DFT results

compound, case, functional, remark, energy of reaction with all species adsorbed separately [eV]
the reaction BH3* → BH2* + H* on Mo(110) precovered with 10.7 F per nm², 1.12 nm² cell, optB88-vdW//rev-vdW-DF2, "not checked against measurements; the layer rearranges into a higher form than its reference, and a lower one may exist; the layer has a lower arrangement that the search missed", -0.27
the reaction cyclo[CCHCHCHCHCH]* + O* → cyclo[CCCHCHCHCH]* + OH* on Ru(10-11), -, r2SCAN+rVV10//rev-vdW-DF2, not checked against measurements, 0.33